Computed values

When the V_Al–Ar complex in tetragonal Al3Ru2 (I4/mmm) (Ar at V_Al, lowest-energy of the inequivalent Al sites, CN = 5 Ru + 9 Al, E_f of V_Al included, μ_Ar from Ar gas, μ_Al from pure Al) is calculated with r2SCAN (remark: not checked against measurements), the heat of solution without zero-point correction is 8.99 eV and the ZPE-corrected solution energy is 9.02 eV.